gaseous YH(NMe2)2⁺, doublet, cation of: bis(dimethylamido)hydridoyttrium by ωB97X-D3(BJ) → Hirshfeld spin population per dimethylamido ligand (lowest value) 0.02, maximum spin population on an individual dimethylamide ligand from Hirshfeld analysis 0.95
gaseous Hf(NHMe)(NMe2)3⁺, doublet, cation of: tris(dimethylamido)(methylamido)hafnium by ωB97X-D3(BJ) → Hirshfeld spin population per dimethylamido ligand (lowest value) 0.01, maximum spin population on an individual dimethylamide ligand from Hirshfeld analysis 0.92